Q: What does DFT-r2SCAN give for Na2Ti7Cr2O19 (C2/m)?
A: The largest local spin magnetic moment μ_spin is 2.130 μB.

Task: estimate the rev-vdW-DF2 result for BiSb3Se2Te4 (Cm) (+1.5% uniaxial strain parallel to [010]).
Answer: cell volume per atom 32.5 Å3/atom